Calculated properties

r2SCAN on r2SCAN+rVV10 geometries run on V_N at a (11-20) 180° domain wall in wurtzite AlN, the armchair inversion boundary, charge +3, one defect per 107 Å² of wall (remark: not checked against measurements; uncorrected for its images' field, which can attract the wall) finished: defect–domain-wall binding energy (positive = attractive) = 0.288 eV, absolute energy difference between the two domains = 0.000 eV
ωB97M-V/SMD//B3LYP-D4 run on the aqueous oxidation of the Si-H bond of Si(SiH3)(NH2)(OH)-H (a cluster model of silicon with nitrogen) by HO2⁻, 3 further explicit waters, etchant at 1 mol/L, an alternative to the lowest path found, multistep oxidation (remark: this method missed its lab check; rough, as a constrained structure stands in for a saddle; probably too high, as this functional overestimates saddles with a long O-O bond) finished: Gibbs free energy barrier at 25 °C (largest rise from the reactants or any preceding minimum) = 67.6 kJ/mol
RPBE//rev-vdW-DF2 run on Ni4N (tetranickel nitride) [Pm-3m, No. 221] (remark: only collinear orders in a small cell were searched) finished: net magnetic moment per f.u. = 1.55 Bohr magnetons, maximum atomic magnetic moment μ_max = 0.67 Bohr magnetons
PBEsol ΔSCF on r2SCAN+rVV10 geometries run on clean amorphous Al2O3 surface, Cl atom (bonded to Al of the surface; one of 2 alike) of reacted SiCl4 (split into Cl2Si (on O) and 2 × Cl (on Al)), coverage 0.90 per nm² (remark: not checked against measurements; one small patch, and a learned potential made the glass; other products may be lower) finished: Cl 2p3/2 XPS chemical shift referenced to the Cl atom bonded to Si in the free SiCl4 molecule = -2.23 eV
detailed balance with unit sticking on r2SCAN+rVV10//rev-vdW-DF2 run on N2 adsorbed on Mo(111) (remark: the same calculation in rev-vdW-DF2 missed its lab check on binding energies) finished: desorption rate constant at 200 °C, log10(k/s⁻¹) = 0.1, desorption rate constant at 300 °C, log10(k/s⁻¹) = 2.9, desorption rate constant at 400 °C, log10(k/s⁻¹) = 4.9
PBE0-D3(BJ)//ωB97X-D3(BJ) run on gaseous ScI2(OH), name: hydroxodiiodoscandium (remark: not checked against measurements; probably a little low, as the bonds to iodine come out too short) finished: electron affinity at the fixed neutral geometry = 1.31 eV, anion VDE = 1.73 eV
r2SCAN-D4//ωB97X-D3(BJ) run on gas-phase EI fragmentation pathway GaH(AsH3) + e⁻ → [GaH]⁺ + AsH3 + 2e⁻ (remark: not checked against measurements) finished: thermochemical onset at 0 K = 8.59 eV
rev-vdW-DF2//r2SCAN+rVV10 run on amorphous HfO2 bearing 6.7 OH per nm², with adsorbed CH3F, coverage 0.84 per nm², intact (remark: not checked against measurements; one small patch, and a learned potential made the glass) finished: electronic adsorption energy ΔE_ads, exothermic negative = -0.48 eV
scalar-relativistic r2SCAN run on isolated neutral B–Ga atom pair, lowest electronic state found, classical scattering by the repulsive part of the potential, by centre-of-mass energy (remark: not checked against measurements) finished: MTCS at 100 eV = 2.01 Å², MTCS at 300 eV = 1.08 Å², MTCS at 1000 eV = 0.486 Å², MTCS at 3000 eV = 0.193 Å²
HSE06 run on polar orthorhombic (Pca21) ZrO2 with Dy on 18.8% of the cation sites and compensating vacancies on 4.69% of the O sites, stress-free, one quasi-random Zr26Dy6O61 cell (remark: not checked against measurements; the polar phase is strongly distorted; a more distorted form of the stress-free polar phase is lower) finished: cell parameter a = 5.251 Å, cell parameter b = 5.131 Å, unit-cell edge c = 5.166 Å
rev-vdW-DF2 run on solid Zr(C12H26N2O2)(OiPr)2 (C12H26N2O2 has SMILES CN(CCN(C)CC(C)(C)[O-])CC(C)(C)[O-]), molecular crystal, space group P-1, 2 formula units per primitive cell, hypothetical packing copied from the Ti analogue finished: average zirconium–oxygen bond length = 2.022 Å, average zirconium–nitrogen bond length = 2.468 Å, intermolecular d_min(H···H) = 2.20 Å, smallest intermolecular C–H separation = 2.87 Å, intermolecular d_min(C···C) = 3.59 Å
r2SCAN+rVV10 run on amorphous MgSiO3, reaction Si-O + HF → Si-F + H-O of one molecule with one Si-O bond, at one 1.7 Å bond picked as typical, with the attacked Si bonded to 4 O, and the leaving O to 2 Si and 1 Mg at angles of 110° and 111° to the bond, with the molecule beside it, before it reacts (remark: a learned potential made the glass) finished: leaving-group distance d(Si–O_lg) at the attacked Si = 1.78 Å, distance of the molecule's fluorine atom from the attacked silicon atom = 2.48 Å, separation of the migrating hydrogen from the molecule-derived fluorine = 0.99 Å, r(leaving O···transferred H) = 1.47 Å
HSE06 ΔSCF on r2SCAN geometries run on amorphous oxide with a metal composition of In:Ga:Zn = 2:1:2, O atom (neighbours Zn at 2.03 Å (which has 4 O), In at 2.09 Å (5 O), In at 2.12 Å (5 O), In at 2.34 Å (6 O); 2.43 Å from the defect) at an O vacancy (charge +2; the missing O was bonded to 2 In and 2 Zn; nearest metals In at 2.4 Å, Zn at 2.7 Å, In at 2.8 Å, Zn at 3.2 Å and In at 3.6 Å) (remark: not checked against measurements; a learned potential made the glass; includes a lasting rearrangement of the glass; without the cell's charged background, about 0.2 eV higher per unit of positive charge) finished: O 1s binding energy relative to the average for oxygen in the defect-free film = 0.59 eV
ωB97M-V/C-PCM//B3LYP-D4 run on bond-breaking attack by water, assisted by H2NCH2CH2NH2, on the Si–O bond of the low-k SiOCH model cluster Si(OSiH3)2(CH3)–OSiH3 in the aqueous phase, 3 further explicit waters, etchant at 1 mol/L, associative path (remark: this method missed its lab check) finished: Gibbs free energy barrier at 25 °C (largest rise from the reactants or any preceding minimum) = 60.5 kJ/mol, base-10 logarithm of the per-bond Eyring rate in s⁻¹ at 25 °C and an etchant concentration of 1 mol L⁻¹ = 2.2
PBE0-D3(BJ) run on gaseous BH2(OtBu) finished: total dipole moment = 1.93 D, orbital energy of the HOMO = -8.14 eV, calculated HOMO–LUMO gap = 7.78 eV, zero-point vibrational energy = 388.1 kJ/mol, absolute entropy at 298 K (standard state) = 347 J/(mol K), harmonic ν̃ of the most intense IR band = 1408 1/cm
ωB97M-V//ωB97X-D3(BJ) run on appearance of Cl⁺ from gaseous GaCl2(PH3) under electron impact (co-products: GaCl(PH3) + 2 e⁻) (remark: not checked against measurements) finished: thermochemical onset at 0 K = 15.24 eV
ωB97X-D3(BJ) run on the gas-phase oxidative addition RhCl(CO) + SiH2Cl2 → RhH(SiHCl2)Cl(CO) finished: Hirshfeld stockholder charge of the first reactant's rhodium atom = 0.40 e, reacting Si-H bond distance in reactant 2 = 1.47 Å, Mayer's bond order for the reacting silicon-hydrogen bond in the second-listed reactant = 0.94, Hirshfeld charge of the silicon atom in the second reactant = 0.35 e
r²SCAN run on LiTaO3 (lithium tantalate) [R3c, No. 161], LiNbO3-type structure, in biaxial tension in (10-10), equal strains in the plane, free along its normal (remark: past the first instability in r2SCAN) finished: perpendicular strain ε⊥ at an in-plane biaxial strain of 6% = -2.4 %, perpendicular strain ε⊥ at an in-plane biaxial strain of 8% = -2.9 %, perpendicular strain ε⊥ at an in-plane biaxial strain of 9% = -3.2 %, perpendicular strain ε⊥ at an in-plane biaxial strain of 10% = -3.5 %
r²SCAN run on amorphous oxide with a metal composition of In:Ga:Zn = 3:1:2, O atom (bonded to 2 In and 2 Zn; 2.63 Å from the defect) at an O vacancy (charge 0; the missing O was bonded to 2 In, 1 Ga and 1 Zn; nearest metals Ga at 1.5 Å, In at 1.9 Å, Zn at 2.0 Å, In at 2.6 Å and Ga at 3.0 Å) (remark: not checked against measurements; a learned potential made the glass; with the core hole its sign may differ) finished: initial-state O 1s binding energy relative to the average for oxygen in the defect-free film = 0.37 eV, initial-state ΔBE(O 1s) vs. the same atom without the defect = 0.26 eV
r2SCAN+rVV10 run on acetic acid adsorbed on Ge(100)-(2×1), with one Cl on each dimer atom, coverage 0.78 per nm², intact finished: closest-contact distance between adsorbate O and surface Ge atoms not bonded to each other = 3.01 Å, largest change in C-O bond length on adsorption = -0.025 Å, largest C-C bond length change upon adsorption = -0.004 Å, largest change in O-H bond length on adsorption = 0.003 Å
ωB97M-V//ωB97X-D3(BJ) run on the gas-phase dissociative ionization e⁻ + GeF(OH)3 → Ge(OH)3⁺ + F + 2 e⁻ (remark: not checked against measurements) finished: thermochemical onset at 0 K = 13.12 eV
B2GP-PLYP-D3(BJ)//ωB97X-D3(BJ) run on the gas-phase dissociative ionization e⁻ + ZrF4(thf) → ZrF3(thf)⁺ + F + 2 e⁻, thf: tetrahydrofuran (remark: not checked against measurements) finished: thermochemical onset at 0 K = 12.22 eV
rev-vdW-DF2//r2SCAN+rVV10 run on 5-fold site of α-AlF3(01-12), ligand transfer F* + GeCl4 → Cl* + GeFCl3, which hands Cl to a top Al atom (originally bonded to 5 F), 1.92 nm² cell (remark: not checked against measurements) finished: reactant adsorption energy before reaction (negative means binding) = -0.54 eV, final-state energy before desorption, relative to the separated reactants = -0.10 eV
a mean-field microkinetic model on r2SCAN+rVV10//rev-vdW-DF2 (worse than guessing on published processes) run on thermally driven ALD of CoAl by alternating exposure of the mixed aluminum/cobalt-terminated CoAl(110) surface to Co(CH2CHCH2)(CO)3 and then Al(CH3CH(CH2)CH3)3, doses: 10 Pa for 2 s then 100 Pa for 10 s, with 5 s purges (remark: this model missed its lab check; growth from the precursor alone may be false; the model has no sink for the precursor's carbon, so any that stays limits growth; the slab's lower magnetic state isn't used; no growth of CoAl, with solid C favoured; that may be false, as this functional puts deposition too far uphill) finished: net Al deposition per ALD cycle at 300 °C = 0.00 atoms/nm², net Co deposition per ALD cycle at 300 °C = 0.00 atoms/nm²
rev-vdW-DF2//r2SCAN+rVV10 run on initially bare wurtzite ZnO(10-10), after adsorbing 8.9 H per nm², removal of one surface atom as H2O(g), 1.34 nm² cell (remark: not checked against measurements; an upper bound) finished: minimum removal energy over the sites sampled, any ligands coming from the surface = 1.47 eV
DD-r2SCAN run on alpha-gallium nitride, (Si_{Ga}–V_{N}) defect complex, net spin 1 μB at charge +1 and 0 μB at charge 0 (remark: the pair isn't bound at some charges; such values missed their lab check) finished: vertical electron photoionization energy of the defect in charge state 0 = 1.55 eV, vertical emission energy for radiative hole capture at charge state 0 = 2.14 eV
r2SCAN+rVV10//rev-vdW-DF2 run on reaction Al(Me-amd)(CH3)2* → Al(Me-amd)(CH3)* + CH3* on Cu(111), Me-amd: N,N'-dimethylacetamidinate (remark: this method puts whole depositions too far uphill) finished: ΔEr (each adsorbed species calculated separately) = -0.10 eV
r²SCAN run on amorphous-phase InGaZnO4, In atom (bonded to 6 O; 3.21 Å from the defect) at interstitial H (charge -1; as a hydroxyl; nearest metals Ga at 2.2 Å, Zn at 2.4 Å, Ga at 2.4 Å, In at 2.9 Å and Ga at 3.0 Å) (remark: not checked against measurements; a learned potential made the glass; metals trap two of the electrons, and in HSE06 such forms are almost never as stable as charge +1; includes a lasting rearrangement of the glass; without the cell's charged background, about 0.2 eV higher per unit of positive charge; with the core hole its sign may differ) finished: initial-state In 1s binding energy relative to the average for indium in the defect-free film = 0.04 eV, initial-state ΔBE(In 1s) vs. the same atom without the defect = -0.10 eV
PBEsol ΔSCF on r2SCAN+rVV10 geometries run on bare CoSi2(111) slab whose topmost trilayer is Si–Co–Si, O atom (bonded to 3 Si of the surface) of reacted O3 (split into 2 × O (on Si) and O (on Co and Si)), coverage 0.91 per nm² (remark: its lab check passed, but had no case like this; other products may be lower) finished: O 1s BE (vs. EF, one-point calibration to experiment) = 531.46 eV
rev-vdW-DF2//r2SCAN+rVV10 run on clean tungsten (110) surface, MoCl5 adsorbed on a full inhibitor layer of isopropanol (bound by iPrOH → C3H7O* + ½ H2; 4.0 per nm²), 1.48 nm² cell (remark: not checked against measurements; the inhibitors move aside, over an unknown barrier) finished: adsorption energy for molecular (undissociated) adsorption, negative if favourable = -4.23 eV
r2SCAN-D4//ωB97X-D3(BJ) run on gas-phase dissociative ionization e⁻ + PtHMe3 → PtHMe2⁺ + CH3 + 2 e⁻ (remark: not checked against measurements) finished: thermochemical onset at 0 K = 8.57 eV
r2SCAN+rVV10 with HSE06 band edges run on cristobalite-like germanium diselenide [I-42d, No. 122], point defect Cl_{i}, with the pure elements as reservoirs (remark: a lower state may be missing; not checked against measurements) finished: defect formation energy with EF halfway between the VBM and CBM = 0.86 eV, energetically most favorable charge state, Fermi level halfway between VBM and CBM = 1 e